Simulation summary

Ba2HFBr2 (P-4m2) was studied in PBEsol, where its E_form equals -2.39 eV atom⁻¹.
Within r2SCAN, Sr2MnO3 (No. 15) ((001) plane strained biaxially by +1%) (remark: not the ground state) is found to have a maximum first-shell bond length around strontium of 2.786 Å and a (001) out-of-plane strain of -0.812 %.
CaFe2B2 (I4/mmm) was studied in SevenNet-l3i5 (machine-learned potential), where its E_form equals -0.27 eV atom⁻¹.
ordered In0.25Ga0.5Al0.25Sb (No. 39) was studied in optPBE-vdW, where its calculated VBM–CBM gap equals 0.00 eV.